Calculated properties

With HSE06 + spin-orbit coupling, we obtain for Cu₂MgSn₃S₈ in R3̄m, No. 166 an intrinsic electrical conductivity divided by the relaxation time at 900 K of 0.0030 ×10¹⁸ per Ω m s.
Calculations on ordered Sn₀.₅Ge₀.₅S in Pmc2₁, No. 26 with HSE06 + spin-orbit coupling yield an intrinsic c-axis conductivity per unit relaxation time (σc/τ) at T = 600 K of 1.9e-05 ×10¹⁸ per Ω m s.
With HSE06 + spin-orbit coupling, we obtain for copper magnesium tin selenide in P4̄2m, No. 111 a σaa/τ at zero doping and T = 300 K of 0.00060 ×10¹⁸ per Ω m s, a σaa/τ at zero doping and T = 600 K of 0.086 ×10¹⁸ per Ω m s, a σaa/τ at zero doping and T = 900 K of 0.60 ×10¹⁸ per Ω m s, an intrinsic c-axis conductivity per unit relaxation time (σc/τ) at T = 300 K of 0.00056 ×10¹⁸ per Ω m s, an intrinsic c-axis conductivity per unit relaxation time (σc/τ) at T = 600 K of 0.080 ×10¹⁸ per Ω m s and an intrinsic c-axis conductivity per unit relaxation time (σc/τ) at T = 900 K of 0.56 ×10¹⁸ per Ω m s.
With r²SCAN + spin-orbit coupling, we obtain for tricalcium diphosphide in C2/m, No. 12 a σ/τ in the direction of maximum conductivity at zero doping and T = 900 K of 6e-05 ×10¹⁸ per Ω m s, an intrinsic conductivity per relaxation time σ/τ at 900 K along the second most conductive axis of 5.2e-05 ×10¹⁸ per Ω m s and a σ3/τ (undoped, 900 K) of 2.4e-05 ×10¹⁸ per Ω m s.
Calculations on CuCd2GaSe4 in I-42m with HSE06 + spin-orbit coupling yield a σaa/τ at zero doping and T = 900 K of 0.0022 ×10¹⁸ per Ω m s and an intrinsic c-axis conductivity per unit relaxation time (σc/τ) at T = 900 K of 0.0021 ×10¹⁸ per Ω m s.
With r²SCAN + spin-orbit coupling, we obtain for Li3P7 in P212121 an intrinsic electrical conductivity divided by the relaxation time at 900 K of 2e-05 ×10¹⁸ per Ω m s.
Calculations on tritin tetraoxide in P4₂/mbc, No. 135 with r²SCAN + spin-orbit coupling yield a σaa/τ at zero doping and T = 900 K of 8.5e-05 ×10¹⁸ per Ω m s and an intrinsic c-axis conductivity per unit relaxation time (σc/τ) at T = 900 K of 8.5e-05 ×10¹⁸ per Ω m s.
With DFT-HSE06, we obtain for Nd2Ti2O5S2 in I4/mmm a σaa/τ at zero doping and T = 900 K of 6.1e-05 ×10¹⁸ per Ω m s.
Calculations on Hf₂N₂Se in P6₃/mmc, No. 194 with HSE06 + spin-orbit coupling yield an intrinsic electrical conductivity divided by the relaxation time at 600 K of 5.7e-06 ×10¹⁸ per Ω m s.
Calculations on La₆CrO₁₂ in R3̄, No. 148 with HSE06 + spin-orbit coupling (remark: The holes are so heavy that they may hop rather than move in bands, which the calculation assumes) yield a σaa/τ at zero doping and T = 900 K of 3.4e-05 ×10¹⁸ per Ω m s and an intrinsic c-axis conductivity per unit relaxation time (σc/τ) at T = 900 K of 2.8e-05 ×10¹⁸ per Ω m s.
Calculations on Ge3As2P in C2/m with r²SCAN + spin-orbit coupling (remark: The undoped crystal's own electrons and holes change the coefficient by 10 μV/K or more up to 10¹⁸ per cm³ at 600 K and up to 10¹⁹ at 900 K, and the second set's often at heavier doping and lower temperature too. Those values hang on the gap, and on giving electrons and holes the same relaxation time. r2SCAN usually makes a gap too narrow. HSE06 gives these bands a gap of 0.98 eV) yield a σ3/τ (undoped, 300 K) of 4.2e-06 ×10¹⁸ per Ω m s.
Calculations on Ba₈Bi₄H₂O in I4/mmm, No. 139 with r²SCAN + spin-orbit coupling (remark: The undoped crystal's own electrons and holes change the coefficient by 10 μV/K or more up to 10¹⁸ per cm³ at 600 K and up to 10¹⁹ at 900 K, and the second set's often at heavier doping and lower temperature too. Those values hang on the gap, and on giving electrons and holes the same relaxation time. r2SCAN usually makes a gap too narrow) yield an intrinsic c-axis conductivity per unit relaxation time (σc/τ) at T = 300 K of 7.9e-05 ×10¹⁸ per Ω m s, an intrinsic c-axis conductivity per unit relaxation time (σc/τ) at T = 600 K of 0.0036 ×10¹⁸ per Ω m s and an intrinsic c-axis conductivity per unit relaxation time (σc/τ) at T = 900 K of 0.021 ×10¹⁸ per Ω m s.
With r²SCAN + spin-orbit coupling, we obtain for Sr₄Bi₂S in Cmce, No. 64 (remark: The undoped crystal's own electrons and holes change the coefficient by 10 μV/K or more up to 10¹⁸ per cm³ at 900 K, and the second set's often at heavier doping and lower temperature too. Those values hang on the gap, and on giving electrons and holes the same relaxation time. r2SCAN usually makes a gap too narrow. HSE06 gives these bands a gap of 0.62 eV) an intrinsic electrical conductivity divided by the relaxation time at 300 K of 2.6e-06 ×10¹⁸ per Ω m s.
With HSE06 + spin-orbit coupling, we obtain for KNbS₂ in P6₃/mmc, No. 194 an intrinsic electrical conductivity divided by the relaxation time at 600 K of 3.3e-05 ×10¹⁸ per Ω m s.
With r²SCAN + spin-orbit coupling, we obtain for SrSn₃Se₄ in Pm, No. 6 (remark: The undoped crystal's own electrons and holes change the coefficient by 10 μV/K or more up to 10¹⁸ per cm³ at 900 K, and the second set's often at heavier doping and lower temperature too. Those values hang on the gap, and on giving electrons and holes the same relaxation time. r2SCAN usually makes a gap too narrow. HSE06 gives these bands a gap of 0.83 eV) an intrinsic electrical conductivity divided by the relaxation time at 300 K of 1.9e-06 ×10¹⁸ per Ω m s.
Calculations on Sr₂CaAsN in Imma, No. 74 with HSE06 + spin-orbit coupling yield an intrinsic electrical conductivity divided by the relaxation time at 600 K of 6.4e-05 ×10¹⁸ per Ω m s and an intrinsic electrical conductivity divided by the relaxation time at 900 K of 0.0042 ×10¹⁸ per Ω m s.
Calculations on Sb₂SeS₂ in C2/m, No. 12 with HSE06 + spin-orbit coupling yield a σ/τ in the direction of maximum conductivity at zero doping and T = 600 K of 2.1e-05 ×10¹⁸ per Ω m s, an intrinsic conductivity per relaxation time σ/τ at 600 K along the second most conductive axis of 1.6e-05 ×10¹⁸ per Ω m s and a σ3/τ (undoped, 600 K) of 7.3e-06 ×10¹⁸ per Ω m s.
Calculations on Ba₅In₄Te₄S₇ in Imm2, No. 44 with HSE06 + spin-orbit coupling yield a σaa/τ at zero doping and T = 900 K of 3.2e-05 ×10¹⁸ per Ω m s, an intrinsic electrical conductivity in the b direction divided by the relaxation time at 900 K of 7.5e-06 ×10¹⁸ per Ω m s and an intrinsic c-axis conductivity per unit relaxation time (σc/τ) at T = 900 K of 1.6e-05 ×10¹⁸ per Ω m s.
Calculations on Zr3N4 in Pnma with HSE06 + spin-orbit coupling yield a σaa/τ at zero doping and T = 900 K of 3.6e-05 ×10¹⁸ per Ω m s, an intrinsic electrical conductivity in the b direction divided by the relaxation time at 900 K of 6.2e-05 ×10¹⁸ per Ω m s and an intrinsic c-axis conductivity per unit relaxation time (σc/τ) at T = 900 K of 2.1e-05 ×10¹⁸ per Ω m s.
Calculations on Ca2Sb2S5 in P21/c with HSE06 + spin-orbit coupling yield a σ/τ in the direction of maximum conductivity at zero doping and T = 900 K of 8.4e-05 ×10¹⁸ per Ω m s and an intrinsic conductivity per relaxation time σ/τ at 900 K along the second most conductive axis of 4.1e-05 ×10¹⁸ per Ω m s.
With r²SCAN + spin-orbit coupling, we obtain for Ge₃As₂Te₆ in R3̄m, No. 166 (remark: The undoped crystal's own electrons and holes change the coefficient by 10 μV/K or more up to 10¹⁸ per cm³ at 300 K, up to 10¹⁹ at 600 K and up to 10²⁰ at 900 K, and the second set's often at heavier doping and lower temperature too. Those values hang on the gap, and on giving electrons and holes the same relaxation time. r2SCAN usually makes a gap too narrow) a σaa/τ at zero doping and T = 300 K of 0.31 ×10¹⁸ per Ω m s, a σaa/τ at zero doping and T = 900 K of 11 ×10¹⁸ per Ω m s, an intrinsic c-axis conductivity per unit relaxation time (σc/τ) at T = 300 K of 0.050 ×10¹⁸ per Ω m s, an intrinsic c-axis conductivity per unit relaxation time (σc/τ) at T = 600 K of 1.2 ×10¹⁸ per Ω m s and an intrinsic c-axis conductivity per unit relaxation time (σc/τ) at T = 900 K of 5.0 ×10¹⁸ per Ω m s.
Calculations on Mg₆CdZnO₈ in P4/mmm, No. 123 with r²SCAN + spin-orbit coupling yield a σaa/τ at zero doping and T = 900 K of 2.2e-05 ×10¹⁸ per Ω m s and an intrinsic c-axis conductivity per unit relaxation time (σc/τ) at T = 900 K of 1e-05 ×10¹⁸ per Ω m s.
Calculations on Sr₂Zn₂O₂TeS in P3m1, No. 156 with HSE06 + spin-orbit coupling yield an intrinsic electrical conductivity divided by the relaxation time at 600 K of 1.3e-05 ×10¹⁸ per Ω m s.
With r²SCAN + spin-orbit coupling, we obtain for ordered Cd₀.₂₅Zn₀.₇₅O in P3m1, No. 156 (remark: The undoped crystal's own electrons and holes change the coefficient by 10 μV/K or more up to 10¹⁸ per cm³ at 600 K and up to 10¹⁹ at 900 K, and the second set's often at heavier doping and lower temperature too. Those values, of which some even have their sign reversed, hang on the gap, and on giving electrons and holes the same relaxation time. r2SCAN usually makes a gap too narrow. HSE06 gives these bands a gap of 1.70 eV) a σaa/τ at zero doping and T = 300 K of 3.8e-05 ×10¹⁸ per Ω m s and an intrinsic c-axis conductivity per unit relaxation time (σc/τ) at T = 300 K of 3.7e-05 ×10¹⁸ per Ω m s.
With HSE06 + spin-orbit coupling, we obtain for TiMo₂Se₄S₂ in P3m1, No. 156 an intrinsic c-axis conductivity per unit relaxation time (σc/τ) at T = 300 K of 0.40 ×10¹⁸ per Ω m s, an intrinsic c-axis conductivity per unit relaxation time (σc/τ) at T = 600 K of 0.49 ×10¹⁸ per Ω m s and an intrinsic c-axis conductivity per unit relaxation time (σc/τ) at T = 900 K of 0.60 ×10¹⁸ per Ω m s.
With r²SCAN + spin-orbit coupling, we obtain for Y₆Ge₃S₁₄ in P3, No. 143 (remark: The undoped crystal's own electrons and holes change the coefficient by 10 μV/K or more up to 10¹⁸ per cm³ at 900 K, and the second set's often at heavier doping and lower temperature too. Those values hang on the gap, and on giving electrons and holes the same relaxation time. r2SCAN usually makes a gap too narrow. HSE06 gives these bands a gap of 1.98 eV; The holes are so heavy that they may hop rather than move in bands, which the calculation assumes) an intrinsic electrical conductivity divided by the relaxation time at 900 K of 0.0012 ×10¹⁸ per Ω m s.
Calculations on CsSnPS₄ in Pnma, No. 62 with r²SCAN + spin-orbit coupling yield a σaa/τ at zero doping and T = 900 K of 2.5e-06 ×10¹⁸ per Ω m s, an intrinsic electrical conductivity in the b direction divided by the relaxation time at 900 K of 1.2e-05 ×10¹⁸ per Ω m s and an intrinsic c-axis conductivity per unit relaxation time (σc/τ) at T = 900 K of 7.2e-05 ×10¹⁸ per Ω m s.
Calculations on Sr₃Ti₂O₅F₄ in I4/mmm, No. 139 with r²SCAN + spin-orbit coupling yield an intrinsic electrical conductivity divided by the relaxation time at 900 K of 3.6e-05 ×10¹⁸ per Ω m s.
Calculations on PdGeS₃ in C2/m, No. 12 with r²SCAN + spin-orbit coupling (remark: The undoped crystal's own electrons and holes change the coefficient by 10 μV/K or more up to 10¹⁸ per cm³ at 900 K, and the second set's often at heavier doping and lower temperature too. Those values hang on the gap, and on giving electrons and holes the same relaxation time. r2SCAN usually makes a gap too narrow. HSE06 gives these bands a gap of 2.22 eV) yield an intrinsic electrical conductivity divided by the relaxation time at 600 K of 2e-05 ×10¹⁸ per Ω m s.
Calculations on Tl2ZrS3 in P21/m with HSE06 + spin-orbit coupling yield a σ/τ in the direction of maximum conductivity at zero doping and T = 600 K of 3.3e-05 ×10¹⁸ per Ω m s, an intrinsic conductivity per relaxation time σ/τ at 600 K along the second most conductive axis of 2e-05 ×10¹⁸ per Ω m s and a σ3/τ (undoped, 600 K) of 8.8e-06 ×10¹⁸ per Ω m s.
With r²SCAN + spin-orbit coupling, we obtain for SrInAsO in P6₃mc, No. 186 a σaa/τ at zero doping and T = 600 K of 1.2e-05 ×10¹⁸ per Ω m s and an intrinsic c-axis conductivity per unit relaxation time (σc/τ) at T = 600 K of 3.4e-06 ×10¹⁸ per Ω m s.
With r²SCAN + spin-orbit coupling, we obtain for CuAl₃As₂Se₂ in P4̄m2, No. 115 (remark: The undoped crystal's own electrons and holes change the coefficient by 10 μV/K or more up to 10¹⁸ per cm³ at 900 K, and the second set's often at heavier doping and lower temperature too. Those values hang on the gap, and on giving electrons and holes the same relaxation time. r2SCAN usually makes a gap too narrow. HSE06 gives these bands a gap of 1.97 eV) a σaa/τ at zero doping and T = 600 K of 2.7e-05 ×10¹⁸ per Ω m s and an intrinsic c-axis conductivity per unit relaxation time (σc/τ) at T = 600 K of 7.6e-06 ×10¹⁸ per Ω m s.